Computed values

compound & symmetry & case & theory & remark & result \\
\hline
amorphous 1:2:1 indium-gallium-zinc oxide & - & O atom (bonded to 2 Ga and 1 Zn at 1.84 to 1.99 Å), pristine, quenched model 7 & LAK on r2SCAN geometries & such values missed their lab check; a learned potential made the glass & ¹⁷O quadrupolar coupling constant C_Q 5.26 MHz \\
silicon nitride Si-N scission by OH⁻ with N(CH$_{3}$)$_{4}$⁺ (aqueous, cluster model Si(NHSiH$_{3}$)F$_{2}$-NHSiH$_{3}$) & - & 3 extra explicit H2O, [preassociated etchant] = 1 M, associative mechanism & ωB97M-V/SMD//B3LYP-D4 & this method missed its lab check; in ωB97M-V/SMD it lies below a neighboring minimum, so is no barrier from that side; the vibrations don't confirm a saddle & relative Gibbs energy of TS1 (Si-O bond forming and H transfer, 25 °C, separated reactants taken as zero) 23.6 kJ/mol \\
clean Mo(110) & - & band of the N-H stretch of NH bonded to two Mo and N (one mode per cell) at the reacting site after the step N2H4 → NHNH2* + H* (N2H4 dissociates at a bond to H), 1.1 nm² per periodic cell & r2SCAN+rVV10 & such values missed their lab check in r2SCAN+rVV10; the product may have lower forms & vibrational frequency in the harmonic approximation 3404 cm-1; Morse estimate of the anharmonic vibrational wave number 3230 cm-1; harmonic wavenumber after deuteration (H → D) 2490 cm-1 \\
cubic BAs & F-43m & interstitial H, net spin 0 μB at charge +1 and 1 μB at charge 0 & DD-r2SCAN & - & ε(+/0) − E$_{v}$ 0.58 eV; E$_{c}$ − ε(+/0) 1.30 eV \\
the reaction CH3CH(CH3)NCCH2* → CH3C(CH3)NCCH2* + H* on Ni/Si-terminated NiSi(010) (axes b < a < c) & - & - & rev-vdW-DF2 & this method missed its lab check & energy barrier for the surface reaction from the adsorbed initial state 0.91 eV; apparent activation barrier, referenced to the gas-phase reactant -1.99 eV \\
tetragonal SrTiO3 & I4/mcm & Ir on Ti's site, charge 0, spin 1/2, about C1 symmetry, nucleus: O with 1 Ir at 1.96 Å, 1 Ti at 1.99 Å and 2 Sr at 2.67 Å, 1.96 Å from the atom with the most spin & DD-PBE0 on HSE06 geometries & some of the distortion may be the host's own & isotropic ¹⁷O HFCC -4.62 MHz; anisotropic ¹⁷O hyperfine coupling constant b (A∥ = a + 2b) -13.8 MHz; quadrupolar coupling constant χ of oxygen-17 -5.09 MHz; N↑ − N↓ in the atom's Voronoi cell 0.087 electrons \\
3C-carborundum & - & complex formed by oxygen on the carbon site and hydrogen in an interstitial position, 3C polytype, charge +1, C2v symmetry, local vibrational mode: the 2nd highest of 3 & PBEsol at r2SCAN's lattice & - & ω$_{harm}$ (90-site cell, 1 k-point) 1170 cm-1 \\
gaseous Sb(OH)(OiPr)2 & - & name: hydroxodiisopropoxoantimony & binary-encounter-Bethe (BEB) theory on Hartree-Fock orbitals with an ωB97M-V threshold & not checked against measurements & ionization rate constant K$_{iz}$ for Maxwellian electrons at T$_{e}$ = 2 eV 3.2e-16 m³/s; ionization rate constant K$_{iz}$ for Maxwellian electrons at T$_{e}$ = 3 eV 3.1e-15 m³/s; ionization rate constant K$_{iz}$ for Maxwellian electrons at T$_{e}$ = 5 eV 2.4e-14 m³/s; ionization rate constant K$_{iz}$ for Maxwellian electrons at T$_{e}$ = 10 eV 1.4e-13 m³/s \\
amorphous In-Ga-Zn oxide (In:Ga:Zn = 1:4:1) & - & In atom (bonded to 6 O; 3.57 Å from the defect) at an O vacancy holding one H (charge +1; as H on metal; the missing O was bonded to 1 In and 2 Ga; nearest metals Ga at 2.0 Å, In at 2.1 Å, Ga at 2.2 Å, Ga at 3.1 Å and In at 3.6 Å) & LAK on r2SCAN geometries & such values missed their lab check, which had only other elements; a learned potential made the glass & ¹¹⁵In C_Q 133 MHz \\
loss of one O atom from adsorbed CHCHCCHCO to the Ir(100) surface, leaving CHCHCCHC* and O* & - & - & rev-vdW-DF2 & this method missed its lab check & energy barrier for the surface reaction from the adsorbed initial state 1.09 eV \\
amorphous In-Ga-O with In:Ga = 3:1 & - & O atom (bonded to 2 In and 1 Ga at 1.88 to 2.14 Å), pristine, quenched model 6 & r2SCAN with semicore states & such values missed their lab check; a learned potential made the glass & ¹⁷O quadrupolar coupling constant C_Q 4.62 MHz \\
gas-phase ligand exchange Ir(cod)Cp + Al(CH3)3 → Ir(CH3)(cod) + Al(CH3)2Cp & - & cod: 1,5-cyclooctadiene & ωB97M-V//ωB97X-D3(BJ) & not checked against measurements; the saddle lies below the separated products; part of the path wasn't followed, so the barrier may be higher & ΔH‡ (298 K, singlet path, vs. separated reactants) 44.7 kJ/mol \\
Ru2Al3 & I4/mmm & Ir migration by the vacancy mechanism, on Al's site, paired with a vacancy of Al, rich limits set by the pure elements or spontaneous vacancies, ignoring other compounds & DFT-r2SCAN & this method missed its lab check; an upper bound; diffusion in real samples may be far faster & activation energy of diffusion with equilibrium vacancies, Ru-rich 2.66 eV; activation energy of diffusion with equilibrium vacancies, Al-rich 3.93 eV \\
amorphous phase of Al$_{3}$O$_{3}$N & - & one Kr atom, at the minimum-energy site of one simulation cell, centre 1.05 Å from the closest atom of the guest-free glass, closest contact Kr···Al = 2.58 Å & r2SCAN on r2SCAN+rVV10 geometries & not checked against measurements; a learned potential made the glass; bonds of the glass change & incorporation energy relative to the isolated gas species (negative if bound) 2.43 eV \\
hexagonal MoSi$_{2}$(10-11), Si termination, with O in a subsurface interstitial site & - & most favorable subsurface site in the 2.15–4.3 Å depth range for the most weakly adsorbed atom at a coverage of 9.8 O atoms per nm² (7 per supercell), the rest left on the surface & r2SCAN+rVV10 on rescaled rev-vdW-DF2 geometries & the same calculation in rev-vdW-DF2 missed its lab check on pure metals; the layer reconstructs the surface, and other reconstructions may be lower & energy relative to adsorbed O 3.68 eV \\
amorphous 2:1:3 indium-gallium-zinc oxide & - & Zn atom (bonded to 5 O; 3.73 Å from the defect) at an O vacancy with one H 3.6 Å away (charge -1; as H on metal; the missing O was bonded to 1 In, 2 Ga and 1 Zn; the metals nearest to the vacant site are Ga at 1.3 Å, In at 1.7 Å, Zn at 2.7 Å, Ga at 3.1 Å and Zn at 3.3 Å) & DFT-r2SCAN & not checked against measurements; a learned potential made the glass; metals trap two of the electrons, and in HSE06 such forms are almost never as stable as charge +1; without the cell's charged background, about 0.2 eV higher per unit of positive charge; with the core hole its sign may differ & initial-state contribution to the Zn 1s binding energy shift from the average over Zn atoms in the defect-free film 0.05 eV; Zn 1s binding energy shift without final-state effects, relative to the same atom in the absence of the defect -0.01 eV \\
surface reaction CH$_{3}$C(CH)O(ads) + O(ads) → CH$_{3}$C(C)O(ads) + OH(ads) on Pt(111) & - & - & rev-vdW-DF2 & not checked against measurements & surface reaction energy ΔE, each adsorbate in its own cell -0.10 eV \\
gas-phase conversion of SiH$_{2}$I$_{2}$ to PH$_{2}$SiH$_{2}$I via protonolysis by PH$_{3}$ with release of HI & - & - & ωB97M-V//ωB97X-D3(BJ) & - & transmission coefficient κ (Eckart tunneling, highest TS, 100 °C) 1.7; transmission coefficient κ (Eckart tunneling, highest TS, 200 °C) 1.4; transmission coefficient κ (Eckart tunneling, highest TS, 300 °C) 1.2; transmission coefficient κ (Eckart tunneling, highest TS, 400 °C) 1.2 \\
one Cu adatom on monolayer WSe$_{2}$ stretched biaxially by 3% & - & - & DFT-PBEsol & the same calculation in r2SCAN+rVV10 missed its lab check on metal adatoms & E$_{ads}$ (vs. isolated atom, negative = bound) -1.473 eV \\
amorphous In-Ga oxide (In:Ga = 1:1) & - & Ga atom (bonded to 5 O; to 4 O without the defect; 3.71 Å from the defect) at an O vacancy with one H 2.4 Å away (charge -1; as H on metal; the missing O was bonded to 1 In and 2 Ga; the metals nearest to the vacant site are Ga at 1.3 Å, In at 1.9 Å, Ga at 2.2 Å, Ga at 3.6 Å and In at 3.6 Å) & HSE06 on r2SCAN geometries & such values missed their lab check; a learned potential made the glass; metals trap two of the electrons, and in HSE06 such forms are almost never as stable as charge +1 & ⁷¹Ga quadrupole coupling constant (C_Q) -13.7 MHz \\
β-Si$_{3}$N$_{4}$(0001) with 6.0 NH$_{2}$/nm² and 6.0 NH/nm² & - & band of the antisymmetric Si-N stretch of NH bonded to two Si (one mode per cell) at the reacting site after the step N-H* + SiHCl3 → N-SiHCl2* + HCl, 1.5 nm² per periodic cell & DFT-PBEsol & the product may have lower forms & mean length of the bonds involved in the stretch 1.698 Å \\
uncoated MgO(100) substrate & - & ordered monolayer of the thiol C6H6S (R-SH → RS* + H*, R = phenyl, H* on a surface anion), 3.25 molecules/nm², 2 per cell & BEEF-vdW on rev-vdW-DF2 geometries & not checked against measurements; protons moved, so the layer isn't quite the equation's product & grafting energy per molecule from the vapour onto the ungrafted surface (favourable when negative) -0.54 eV \\
fluorine-terminated germanium (110) with one Ge-F bond per top-layer atom & - & etch step (*Ge)GeF3 + H2O(g) → *GeH + GeF3(OH)(g) (H2O breaking the last Ge-Ge back bond; once the site has reacted with 2 F2), A$_{cell}$ = 1.36 nm² & RPBE//r2SCAN+rVV10 & r2SCAN+rVV10 missed its lab check on barriers; a higher saddle may lie on the way; may include the relief of strain in an etched pit; other bonds change too; the saddle covers only a later part of the step; the saddle covers only part of the step & transition-state energy relative to the adsorbed products 1.28 eV \\
zinc blende AlN with Si on 2.08% of the cation sites and C on 2.08% of the anion sites & - & stress-free, one quasi-random Al47SiCN47 cell & DFT (LDA) & not checked against measurements & lattice parameter a 4.343 Å \\
gas-phase silylation Rh(hfac)(CO)2 + SiHCl3 → Rh(SiCl3)(CO)2 + Hhfac & - & Hhfac: hexafluoroacetylacetone (enol), hfac: hexafluoroacetylacetonate & r2SCAN-D4//ωB97X-D3(BJ) & not checked against measurements; an atom bridges the metal and another atom in the product & ΔH$_{rxn}$ at 298 K 102.8 kJ/mol \\
monoclinic (P21/c) ZrO2 with C on 3.12% of the anion sites and compensating vacancies on 3.12% of the O sites & - & stress-free, Zr32C2O60 cell & HSE06 on r2SCAN+rVV10 geometries & not checked against measurements & calculated band-gap energy (counting any defect levels) 3.42 eV \\
diamond (Fd-3m) with Te on 3.12% of the C sites (5.5×10²¹ cm⁻³) & - & periodic array of neutral dopants, at the undoped r2SCAN lattice, site symmetry 3m, no spin-orbit coupling & LAK on r2SCAN geometries & not checked against measurements; another form is close in energy, and other methods may prefer it; its carriers are neither clearly free nor bound & doping shift ΔE$_{v}$ of the lowest-energy component of the split VB edge 0.148 eV; VBM spectral weight (lowest split component) 55 %; doping-induced shift of the second-lowest VBM-derived level 0.234 eV; spectral weight of the second-lowest VBM-derived level 28 % \\
ordered AlSb$_{0.5}$As$_{0.5}$ & P-4m2 & selenium on the arsenic site, ordered phase of the alloy & HSE06 + a hydrogenic model with r2SCAN's band mass & spin-orbit coupling matters here, and is left out; this method missed its lab check & ε(+/0) − E$_{v}$ 1.32 eV; E$_{c}$ − ε(+/0) 0.02 eV \\
adlayer of atomic P on Al/Cu-terminated θ-CuAl$_{2}$(101) & - & slab cell with a surface area of 1.41 nm² & rev-vdW-DF2 & the surface itself rearranges & φ (coverage 6.4 nm⁻²) 4.79 eV; mean atoms-in-molecules (Bader) net charge per adsorbate at 6.4 per square nanometre -1.44 e; φ (coverage 8.5 nm⁻²) 4.98 eV; mean atoms-in-molecules (Bader) net charge per adsorbate at 8.5 per square nanometre -1.36 e \\
a-HfO$_{2}$ on a-InGaZn$_{4}$O$_{7}$ & - & O vacancy with added 2 H (charge +4; 2.0 Å into the amorphous InGaZn4O7 from the interface; nearest its centre are H at 0.8 Å, O at 1.3 Å and O at 1.5 Å) in a stack & PBEsol on HSE06 geometries & atoms' shifts narrowly missed their lab check; one small model of the interface; includes a wider rearrangement of the stack; the passivant doesn't stay bonded at the defect & initial-state shift in the 1s binding energy of one oxygen atom caused by the defect centered 4.5 Å away 0.81 eV; initial-state shift in the 2p binding energy of one gallium atom caused by the defect centered 4.6 Å away 0.59 eV; initial-state shift in the 1s binding energy of one oxygen atom caused by the defect centered 4.7 Å away 1.50 eV; initial-state shift in the 2p binding energy of one zinc atom caused by the defect centered 4.8 Å away 0.36 eV; initial-state shift in the 3d binding energy of one indium atom caused by the defect centered 5.0 Å away 0.74 eV; initial-state shift in the 2p binding energy of one zinc atom caused by the defect centered 5.1 Å away 0.24 eV \\
near-interface Ga vacancy, HfO$_{2}$ on (110) GaAs & - & 3.3 Å into GaAs from interface 2, lower (110) face of GaAs against HfO$_{2}$, site bonded to 4 As & DFT-HSE06 & one site in one model & net spin moment of the cell at charge -2 1 Bohr magnetons; d$_{min}$(As–As) across the vacancy, q = -2 3.44 Å; Hirshfeld spin population of the most spin-polarized atom, As, charge state -2 0.36 Bohr magnetons \\
second transition state for breaking the Si-N bond between Si(NH$_{2}$)(OH)$_{2}$ and NHSiH$_{3}$ by H$_{3}$PO$_{4}$ plus H$_{3}$O⁺ in water, in a cluster model of silicon nitride & - & 3 further explicit waters, etchant at 1 mol/L, its parts already together, associative path; at this point: H transfer & B3LYP-D4/C-PCM & - & Si–N(leaving group) distance 1.795 Å; imaginary frequency magnitude 900 cm-1 \\